First-principles data

At the HISS level, a C3≡Si• dangling bond near the SiO$_2$/4H-SiC(1$\bar{1}$00) interface (0.2 Å into the 4H-SiC from interface 1, total charge 0, reaction: Si• + H2 → Si-H + H) (remark: one path at one site in one model; the end was held apart, and is no minimum; the same calculation in HSE06 missed its lab check) shows an energy of the final state relative to the neutral dangling bond alone and H2 in the gas of 0.93 eV. At the HSE level, a threefold-coordinated Ga atom with one dangling bond and three N neighbours, near the interface between Al$_2$O$_3$ and Al$_{0.25}$Ga$_{0.75}$N(0001) (0.9 Å into the Al0.25Ga0.75N from interface 1, the Ga face, (0001), of Al0.25Ga0.75N against Al2O3, total charge 0, reaction: Ga• + H2 → Ga-H + H) (remark: one path at one site in one model; the end was held apart, and is no minimum; not checked against measurements) shows an energy of the final state relative to the neutral dangling bond alone and H2 in the gas of 1.50 eV. According to HISS, a three-Ga-backed N dangling-bond trap near Si$_3$N$_4$ on polar-face GaN (0.9 Å into the GaN from interface 2, the N face, (000-1), of GaN against Si3N4, total charge 0, reaction: N• + H2 → N-H + H) (remark: one path at one site in one model; the released atom ends up bonded, not free; an end point may not be fully relaxed; the path dips below its end; not checked against measurements) has an energy of the final state relative to the neutral dangling bond alone and H2 in the gas of -0.47 eV. According to HSE, an N dangling bond (backed by three Ga) near the interface of SiO2 on GaN(1-100) (0.8 Å into the GaN from interface 1, total charge 0, reaction: N• + H2 → N-H + H) (remark: one path at one site in one model; the products have a lower arrangement; not checked against measurements) has an energy of the final state relative to the neutral dangling bond alone and H2 in the gas of -0.21 eV. At the RPBE level, a near-interface dangling-bond defect on a Si atom bonded to three other Si atoms, in HfO$_2$/SiO$_2$ on (001) silicon (0.6 Å into the Si from interface 4, the lower (001) face of Si against SiO2, total charge 0, reaction: Si• + H2 → Si-H + H) (remark: one path at one site in one model; the released atom ends up bonded, not free; an end point may not be fully relaxed; the path dips below its end; the same calculation in HSE06 missed its lab check) shows an energy of the final state relative to the neutral dangling bond alone and H2 in the gas of 0.92 eV. According to LC-ωPBE, a dangling bond on an N atom bonded to two Ga and one Al, near Si$_3$N$_4$/polar-Al$_{0.25}$Ga$_{0.75}$N interfaces (1.0 Å into the Al0.25Ga0.75N from interface 2, the N face, (000-1), of Al0.25Ga0.75N against Si3N4, total charge 0, reaction: N• + H2 → N-H + H) (remark: one path at one site in one model; the dangling bond's spin starts on another atom; the bonds that change differ from those named; the released atom ends up bonded, not free; an end point may not be fully relaxed; the path dips below its end; not checked against measurements) has an energy of the final state relative to the neutral dangling bond alone and H2 in the gas of 0.14 eV. According to r²SCAN, a C3≡Si• dangling bond near the Al$_2$O$_3$/4H-SiC(0001) interface (0.9 Å into the 4H-SiC from interface 1, the Si face, (0001), of 4H-SiC against Al2O3, total charge 0, reaction: Si• + H2 → Si-H + H) (remark: one path at one site in one model; the end was held apart, and is no minimum; the H2 is bound to the site; the same calculation in HSE06 missed its lab check) has an energy of the final state relative to the neutral dangling bond alone and H2 in the gas of 1.10 eV. At the LC-ωPBE level, a Si dangling bond (three Si back-bonds) near the interface of SiO$_2$ on Si$_{0.75}$Ge$_{0.25}$(001) coherently strained to Si (0.8 Å into the Si0.75Ge0.25 from interface 2, total charge 0, reaction: Si• + H2 → Si-H + H) (remark: one path at one site in one model; the released atom ends up bonded, not free; an end point may not be fully relaxed; the path dips below its end; the same calculation in HSE06 missed its lab check) shows an energy of the final state relative to the neutral dangling bond alone and H2 in the gas of 0.62 eV. According to HISS, a threefold-coordinated Si atom with one dangling bond and three Si neighbours, near the interface between SiO$_2$ and Si(001) (0.7 Å into the Si from interface 2, total charge 0, reaction: Si• + H2 → Si-H + H) (remark: one path at one site in one model; the released atom ends up bonded, not free; an end point may not be fully relaxed; the path dips below its end; the same calculation in HSE06 missed its lab check) has an energy of the final state relative to the neutral dangling bond alone and H2 in the gas of 0.15 eV. According to LC-ωPBE, a germanium dangling bond with two O back-bonds and one Ge back-bond near the GeO$_2$/Ge(001) interface (model no. 2) (1.1 Å into the amorphous GeO2 from interface 1, total charge 0, reaction: Ge• + H2 → Ge-H + H) (remark: one path at one site in one model; the products have a lower arrangement; not checked against measurements) has an energy of the final state relative to the neutral dangling bond alone and H2 in the gas of 1.15 eV. According to HISS, a Si dangling bond (backed by two Ge and one Si) near the interface of HfO2/SiO2 on Si0.75Ge0.25(001) strained to Si (0.6 Å into the Si0.75Ge0.25 from interface 4, the lower (001) face of Si0.75Ge0.25 against SiO2, total charge 0, reaction: Si• + H2 → Si-H + H) (remark: one path at one site in one model; the released atom ends up bonded, not free; an end point may not be fully relaxed; the path dips below its end; the same calculation in HSE06 missed its lab check) has an energy of the final state relative to the neutral dangling bond alone and H2 in the gas of 0.96 eV. According to RPBE, an N dangling bond (backed by three Ga) near the interface of HfO2 on GaN(0001) (1.1 Å into the GaN from interface 2, the N face, (000-1), of GaN against HfO2, total charge 0, reaction: N• + H2 → N-H + H) (remark: one path at one site in one model; the released atom ends up bonded, not free; not checked against measurements) has an energy of the final state relative to the neutral dangling bond alone and H2 in the gas of 0.26 eV and a reaction energy from separated reactants to separated products of 0.27 eV. At the LC-ωPBE level, a threefold-coordinated Si atom with one dangling bond and three Si neighbours, near the interface between Si$_2$N$_2$O and Si(001) (1.0 Å into the Si from interface 2, total charge 0, reaction: Si• + H2 → Si-H + H) (remark: one path at one site in one model; the released atom ends up bonded, not free; an end point may not be fully relaxed; the path dips below its end; the same calculation in HSE06 missed its lab check) shows an energy of the final state relative to the neutral dangling bond alone and H2 in the gas of 0.59 eV. At the LC-ωPBE level, a Si dangling bond bonded to two Si atoms and one Ge atom near the interface of a HfO$_2$/SiO$_2$ gate stack on strained Si$_{0.5}$Ge$_{0.5}$(001), Si$_{0.5}$Ge$_{0.5}$ at the in-plane lattice constant of Si (0.6 Å into the Si0.5Ge0.5 from interface 4, the lower (001) face of Si0.5Ge0.5 against SiO2, total charge 0, reaction: Si• + H2 → Si-H + H) (remark: one path at one site in one model; the released atom ends up bonded, not free; the products have a lower arrangement; the same calculation in HSE06 missed its lab check) shows an energy of the final state relative to the neutral dangling bond alone and H2 in the gas of 0.64 eV.